Simulation summary

gas-phase dissociative ionization e⁻ + ZnMeCl → ZnMe + Cl⁺ + 2 e⁻ by r2SCAN-D4//ωB97X-D3(BJ) (remark: not checked against measurements) -> thermochemical threshold Eth(0 K) 17.69 eV